Crystal & Space group & System & Method & Remark & Surface energy [J/m²] \\
\hline
L12 Sn3La & - & (111)-oriented surface, 5.5 Å film & PBEsol & - & 0.68 \\
HfVB2 (hafnium vanadium boride) & Pmn2_1 & (100)-oriented surface, 9.2 Å film & PET-OMat-S (machine-learned potential) & - & 2.93 \\
LiAg2Cd & Fm-3m & (110) surface, 4.6 Å film & PET-OMAD-S (machine-learned potential) & - & 0.81 \\
FeCu & P4/mmm & (110) surface, 7.0 Å film & LDA (VWN) & doubtful: it includes the strain energy of another functional's geometry & 2.44 \\
B2Te5 & I4/m & (100)-oriented surface, 8.0 Å film & PET-OMAD-S (machine-learned potential) & - & 0.23 \\
LaLuO3 & P3m1 & (11-20) surface, 7.5 Å film & MACE-MPA-0 (machine-learned potential) & - & 1.00 \\
In3PAsSb & Imm2 & (010)-oriented surface, 6.5 Å film & r²SCAN & doubtful: it includes the strain energy of another functional's geometry & 0.58 \\
InGaP2 & P3m1 & (11-20) surface, 10.0 Å film & PET-MAD-S 1.6 (machine-learned potential) & - & 0.65 \\